DFT results

| Compound | Symmetry | System | Functional | Remark | Result |
|---|---|---|---|---|---|
| wurtzite GaN with 25% Cr on the cation sublattice | - | σ = 0, single SQS configuration, Ga36Cr12N48 | LDA | not checked against measurements | a 3.152 Å; c 5.122 Å |
| amorphous ternary oxide containing indium and gallium in a mole ratio of 1 to 2 | - | Ga atom (bonded to 5 O at 1.89 to 1.97 Å), undefected host, quenched structure no. 3 | r²SCAN with semicore states | such values missed their lab check; a learned potential made the glass | ⁷¹Ga quadrupole coupling constant (C_Q) -10.1 MHz |
| amorphous 5:1:6 indium-gallium-zinc oxide | - | O atom (bonded to 2 In, 1 Ga and 1 Zn at 1.88 to 2.39 Å), undefected host, quenched structure no. 5 | LAK on r²SCAN geometries | such values missed their lab check; a learned potential made the glass; the sign means little, as η is near 1 | C_Q(¹⁷O) 1.80 MHz |
| diamond cubic Si | Fd-3m | Au on Si's site next to Bi on Si's site, net spin 3 μB at charge +1 and 2 μB at charge 0, in a metastable form at charge 0 | DD-r²SCAN | the spin is unsure; such values missed their lab check | vertical luminescence energy for conduction-band electron capture, initial defect charge +1 0.82 eV; vertical electron photoionization energy of the defect in charge state 0 1.00 eV; photon energy of vertical emission on hole capture at charge 0, if radiative 0.15 eV; vertical photoionization energy for hole emission from charge state +1 0.33 eV |
| hydrogen interstitial defect in a-In-Mg-O, In/Mg = 5/1 | - | Δμ = 0 relative to ½H2, E_F = CBM, sample 3 with 145 atoms | HISS | a learned potential made the glass; not checked against measurements | E_f at the most stable site (q = +1) -1.28 eV; formation energy of the charge -1 defect at its most stable site, with only hydrides counted in the -1 state 0.76 eV |
| Mg,Nb-codoped polar orthorhombic HfO2 (Pca2₁) with 3.12% Mg and 6.25% Nb on the cation sites | - | fully relaxed (zero stress), one Hf29Nb2MgO64 SQS realization, single ferroelectric domain, Voigt axes 1 ∥ long lattice vector and 3 ∥ P counted from fluorite | r²SCAN+rVV10 | not checked against measurements | piezoelectric coefficient d33 -2.0 pm/V; piezoelectric coefficient d31 -3.2 pm/V; piezoelectric coefficient d32 -1.9 pm/V; piezoelectric coefficient d15 -2.8 pm/V; piezoelectric coefficient d24 6.9 pm/V; film piezoelectric modulus d33,f under substrate clamping, along c -3.55 pm/V |
| wurtzite AlN | P6_3mc | Cr_Al, charge -2, spin 5/2, about C3v symmetry, nucleus: N with 4 Al at 1.88 to 1.90 Å, 3.22 Å from the atom with the most spin | r²SCAN on HSE06 geometries | in a test radical the isotropic part was over 25% off the all-electron value | isotropic ¹⁴N hfcc 2.00 MHz; nitrogen-14 anisotropic hyperfine parameter (A∥ − a)/2 0.27 MHz |
| the gas-phase protolysis WH(CH3)5 + H2 → WH2(CH3)4 + CH4 | - | - | ωB97X-D3(BJ) | - | entropy of reaction at 298 K and 1 bar 30.7 J/(mol K); ZPE contribution to the enthalpy of reaction 14.4 kJ/mol |
| amorphous 1:2:1 indium-gallium-zinc oxide | - | Ga atom (neighbours O at 1.84, 1.85 and 1.86 Å; H at 1.62 Å; nearest metal Zn at 3.00 Å; 1.62 Å from the defect) at an O vacancy holding two H (charge +2; as one H on metal and a hydroxyl; the missing O was bonded to 2 Ga and 1 Zn; nearest metals Ga at 1.7 Å, Zn at 2.1 Å, Ga at 2.9 Å, Ga at 3.1 Å and Zn at 3.3 Å) | LAK ΔSCF on r²SCAN geometries | not checked against measurements; a learned potential made the glass; includes a lasting rearrangement of the glass; without the cell's charged background, about 0.2 eV higher per unit of positive charge | core-electron binding energy shift ΔCEBE of Ga 2p from the Ga mean in the defect-free film 0.00 eV |
| dissociation of adsorbed CH3C(CH2)OH into adsorbed CH3C(CH)OH and H on Ir(100) | - | - | harmonic transition-state theory on rev-vdW-DF2 | this method missed its lab check on barriers | log10 of the forward rate coefficient in s⁻¹ at 200 °C 10.6; log10 of the forward rate coefficient in s⁻¹ at 300 °C 11.0; log10 of the forward rate coefficient in s⁻¹ at 400 °C 11.3; log10 k_b (s⁻¹ per site, unit coverages) at 300 °C 7.3; log₁₀ of the surface reaction probability per collision from the gas phase at 300 °C 0.0 |
| alpha-cristobalite SiO2 (101) surface carrying 4.9 × 10¹⁴ single silanols/cm² | - | band of the Si-O stretch of OH bonded to Si (mixed with the bend of OH bonded to Si; the lower in wavenumber of 2 such; one mode per cell) at the reacting site after the step O-H* + MoCl5 → O-MoCl4* + HCl, cell covering 1.6 square nanometres | r²SCAN+rVV10 | the product may have lower forms | average length of the stretching bonds 1.623 Å; bond-parallel Cartesian force constant k_∥ between the two bonded atoms 27.1 eV/Å²; fraction of the band's vibrational character from the assigned motion 42 % |
| Si–O bond cleavage in SiH2(GeH3)-OH (a cluster model of SiGe) by HF in aqueous solution | - | 1 M etchant, 3 more waters treated explicitly, associative channel | PBE0-D3(BJ)/SMD//B3LYP-D4 | this method missed its lab check | reactant-complex free energy at 25 °C, referenced to the free reactants 17.0 kJ/mol; Gibbs free energy of the first intermediate (adduct) relative to the separated reactants at 25 °C 55.4 kJ/mol; ΔG(IM2) relative to isolated reactants (adduct, T = 25 °C) 13.1 kJ/mol; G(product complex) − G(separated reactants) at 25 °C 14.5 kJ/mol |
| gas-phase formation of Rh(CH3O)2F4 and HF from Rh(CH3O)F5 and CH3OH by protonolysis | - | - | PW6B95-D3(BJ)//ωB97X-D3(BJ) | the same calculation in ωB97M-V missed its lab check on transition metals' reaction enthalpies; spin-contaminated; a ground state's spin is unsure | enthalpy of reaction at 298 K -122.9 kJ/mol |
| cubic SrTiO3 (Pm-3m) with Hf/(Hf+Ti) = 6.25% (1.0×10²¹ cm⁻³) | - | periodic array of neutral dopants, at the undoped r2SCAN lattice, site symmetry m-3m | r2SCAN | not checked against measurements; forms that distort the whole host were lower | mean Hf nearest-neighbour bond length 2.021 Å; Hf off-centering distance 0.00 Å; average nearest-neighbor distance of the replaced atom in the undoped crystal 1.953 Å |
| amorphous In-Ga-Zn oxide (In:Ga:Zn = 1:1:2) | - | O atom (neighbours Zn at 1.88 Å (which has 4 O), Zn at 1.98 Å (4 O), Zn at 2.01 Å (4 O), In at 2.27 Å (5 O)), defect-free, quenched sample 7, 1 eV broadening, energy scale calibrated to ZnO's measured peak | r²SCAN with a full core hole | such values missed their lab check; a learned potential made the glass | X-ray absorption onset E_onset at the O K edge (0.25 Mb criterion) 531.67 eV; center of mass of the O K-edge XAS spectrum between 528 and 548 eV 538.84 eV; photon energy of the 1st of 5 absorption maxima at the oxygen K edge 533.3 eV; O K-edge NEXAFS peak energy (2nd peak out of 5) 535.6 eV; O K-edge absorption peak energy (3rd of 5 peaks) 538.5 eV; energy of the 4th of 5 peaks in the oxygen K-edge X-ray absorption spectrum 542.9 eV |
| a 5-layer stack of MoSe2 in AbA BcB AbA CaC AbA stacking | - | sites lettered from the bottom, anions in capitals | rev-vdW-DF2 | not checked against measurements; sensitive to the choice of valence shells | separation of the closest atomic planes of layers 1 and 2 (numbered bottom to top) 3.152 Å; separation of the closest atomic planes of layers 2 and 3 (numbered bottom to top) 3.153 Å; separation of the closest atomic planes of layers 3 and 4 (numbered bottom to top) 3.154 Å; separation of the closest atomic planes of layers 4 and 5 (numbered bottom to top) 3.155 Å |
| Al(CH3)2 on Al/Ni-terminated NiAl(110) with preadsorbed acac (2.4 nm⁻²) | - | 1.64 nm² cell, acac: acetylacetonate | r²SCAN+rVV10//rev-vdW-DF2 | the same calculation in rev-vdW-DF2 missed its lab check on clean surfaces; the clean surface's cell may differ in width | weakening of adsorption relative to the clean surface (positive if weaker) -0.16 eV |
| W/o-HfO2/W stack in short circuit ((001)-oriented Pca2_1 film, (110)-oriented metal) | - | 8 cation planes thick, bcc W strained to fit the film, abrupt single-domain model, polarization counted from cubic fluorite, with 1/2 H added for each outermost cation at its top interface, polarized away from the top interface | r²SCAN+rVV10 | not checked against measurements | mid-film out-of-plane polarization as a fraction of the bulk value 104 % |
| fluorinated rutile SnO2(110) slab with a terminal F density of 4.7 nm⁻² and a bridging F density of 4.7 nm⁻² | - | etch step *SnF2 + HCl(g) → *SnF2-Cl + H (on 1 O) (HCl splitting its H-Cl bond), site Sn initially bonded to O at 2.02, 2.02, 2.03, 2.03 Å and F at 2.08, 2.08 Å, 1.29 nm² cell | r²SCAN+rVV10 | sensitive to the slab's thickness | vacuum-aligned HOMO level of the starting slab -9.97 eV; LUMO level of the slab before the etch step (E_vac = 0) -7.81 eV; outward dipole moment of the cell at the TS relative to the unreacted surface 0.01 e Å |
| (0001) LaF3 surface | - | ligand transfer F* + Zn(C2H5)2 → C2H5* + ZnF(C2H5), which hands C2H5 to a top La atom (originally bonded to 9 F), simulation cell with a 1.33 nm² cross-section parallel to the surface | transition-state theory on RPBE//r²SCAN+rVV10 | r2SCAN+rVV10 missed its lab check on barriers; a lower path may exist; the barrier may be largely the molecule's release from another site; the products lie above the transition state | common logarithm of the reaction frequency per free site in s⁻¹ at 150 °C, gas supplied at 1 Torr -23.4; common logarithm of the reaction frequency per free site in s⁻¹ at 250 °C, gas supplied at 1 Torr -18.8; common logarithm of the reaction frequency per free site in s⁻¹ at 350 °C, gas supplied at 1 Torr -15.7 |
| adsorbate-free MgO(100) | - | ordered monolayer of the carboxylic acid C9H18O2 (R-COOH → RCOO* + H*, R = octyl, H* on a surface anion), 4.55 × 10¹⁴ molecules/cm², 2 per cell | BEEF-vdW on rev-vdW-DF2 geometries | this kind of calculation missed its lab check; such changes were mostly too negative | WF shift vs. uncoated substrate (flat-band vacuum-level step) 1.12 eV |
| SiH3 adsorbed on Ru/Si-terminated CsCl-type RuSi(110) precovered with 3.1 PF3 per nm² | - | 0.97 nm² of surface per periodic cell | r²SCAN+rVV10//rev-vdW-DF2 | the same calculation in rev-vdW-DF2 missed its lab check on clean surfaces | formation energy referenced to gas-phase SiH4 and H2 -1.29 eV; weakening of adsorption relative to the clean surface (positive if weaker) 0.16 eV |
| Se substituted for the threefold N of a dangling bond backed by two Si and one Ga, near the interface of Si3N4 with the polar faces of Al0.25Ga0.75N | - | d = 1.4 Å into a-Si3N4 from the metal-polar (0001) Al0.25Ga0.75N interface (#1) | HSE06 | one site in one model | integrated spin density in charge state 0 0.00 μB; closest-neighbor bond length of the Se atom, to Si, charge state 0 2.294 Å; IAO charge of the Se atom, charge state 0 -0.10 e |
| wurtzite ZnO | P6_3mc | S_O-Li_Zn pair, charge 0, spin 1/2, about Cs symmetry, nucleus: O with 4 Zn at 1.95 to 1.99 Å, 3.34 Å from the atom with the most spin, mean of 2 alike | r²SCAN on HSE06 geometries | this charge is never the stable one | ¹⁷O C_Q -0.77 MHz; local spin population from Voronoi analysis 0.040 electrons |
| the gas-phase dissociative electron attachment e⁻ + LaCl3(NMe3) → LaCl3⁻ + NMe3 | - | - | PBE0-D3(BJ)//ωB97X-D3(BJ) | not checked against measurements | thermochemical threshold E_th(0 K) 0.02 eV |
| zinc blende ZnS | F-43m | Sc_Zn, most favourable atomic arrangement for each defect charge | HSE06 | not checked against measurements | relaxation volume of the defect with charge 0 11.9 Å3; biaxial strain coefficient of the defect formation energy ((001) plane, tensile positive), lowest value over all orientations, charge state 0 -54 meV/%; largest (most positive or least negative) strain derivative of the formation energy among defect orientations, (001) biaxial tension, q = 0 -29 meV/%; minimum ∂E_form/∂ε over orientations, uniaxial tension along [110] with lateral relaxation, charge state 0 -28 meV/%; strain sensitivity of the defect formation energy under [110] uniaxial tensile stress, signed maximum over orientations (q = 0) -15 meV/% |
| 4H-SiC | P63mc | Si on C's site next to interstitial F, 4H polytype, charge +1, on the C site with 4 Si at 1.89 Å, atom: F with 2 Si at 1.64 to 1.67 Å, part of the defect | HSE06 ΔSCF on r²SCAN geometries | such values missed their lab check, which had only other elements | F 1s core-level shift with respect to F_C in the +1 charge state 0.41 eV |
| bare bixbyite In2O3(111) | - | O atom (bonded to H and C, and to In of the surface; donating an H bond to O) of intact adsorbed acetylacetone (enol), coverage 0.56 per nm² | r²SCAN ΔSCF on r²SCAN+rVV10 geometries | not checked against measurements; at best metastable, as a reacted form is lower | O 1s XPS chemical shift vs. O bonded to H and C in gaseous acetylacetone -1.33 eV; initial-state part of the O 1s shift (relative to O bonded to H and C in gaseous Hacac) 0.20 eV; final-state (screening) part of the O 1s shift (relative to O bonded to H and C in gaseous Hacac) -1.53 eV |
| monoclinic ZrO2 | P21/c | Ti on Zr's site, net spin 2 μB at charge +2 and 1 μB at charge +1 | HSE06 | the same atoms are lower as another defect | mass-weighted displacement ΔQ between charge states +2 and +1 2.59 amu^½ Å; peak atomic displacement for the +2/+1 charge-state pair 0.24 Å |
| surface step Hacac(a) → acac(a) + H(a) on a CoSi2(110) slab terminated by both Co and Si | - | Hacac: acetylacetone (enol), acac: acetylacetonate | harmonic transition-state theory on rev-vdW-DF2 | this method missed its lab check on barriers | log10 of the forward rate coefficient in s⁻¹ at 200 °C 8.7; log10 of the forward rate coefficient in s⁻¹ at 300 °C 9.6; log10 of the forward rate coefficient in s⁻¹ at 400 °C 10.2; log10 k_b (s⁻¹ per site, unit coverages) at 300 °C 4.9; log₁₀ of the surface reaction probability per collision from the gas phase at 300 °C 0.0 |
| hexagonal Co | P6_3/mmc | relaxed [0001] tensile loading at a fixed hydrostatic pressure of 4 GPa, with the pressurized crystal as the stress and strain reference | PBEsol | past the first instability in PBEsol | [2-1-10] lateral strain at a longitudinal tensile strain of 12.5% -2.0 %; [2-1-10] lateral strain at a longitudinal tensile strain of 15% -2.2 %; [2-1-10] lateral strain at a longitudinal tensile strain of 17.5% -2.6 %; [2-1-10] lateral strain at a longitudinal tensile strain of 20% -2.8 %; [2-1-10] lateral strain at a longitudinal tensile strain of 22.5% -3.0 %; [2-1-10] lateral strain at a longitudinal tensile strain of 25% -3.2 % |
| Cu(P(CH3)3)Cp adsorbed on Al-terminated θ-CuAl2(001) precovered with 6.0 C2H5 per nm² | - | 1.83 nm² cell | r²SCAN+rVV10//rev-vdW-DF2 | the search may have missed a lower arrangement of the layer; a rough estimate, and no saddle; the path's top lies elsewhere | penetration barrier through the adlayer, relative to the gas-phase molecule 1.91 eV |